First-principles data

At the r²SCAN molecular dynamics level, one impact of a neutral 5 eV H atom on amorphous InGaZnO4 with no surface termination (perpendicular incidence, aimed 0.1 Å off the highest In atom, path 1.69 Å from O (at the top) and 0.10 Å from In (1.2 Å below the top), substrate at 0 K, depths from the host's highest atom, positive downward, negative above) (remark: one trajectory, not a mean; a learned potential made the glass) shows an instantaneous separation r between the projectile and its nearest neighbour at 0.3 fs of 2.86 Å, an instantaneous separation r between the projectile and its nearest neighbour at 2.3 fs of 2.39 Å, an instantaneous separation r between the projectile and its nearest neighbour at 4.3 fs of 1.99 Å, an instantaneous separation r between the projectile and its nearest neighbour at 6.4 fs of 1.60 Å, an instantaneous separation r between the projectile and its nearest neighbour at 8.6 fs of 1.18 Å and an instantaneous separation r between the projectile and its nearest neighbour at 10.2 fs of 1.40 Å.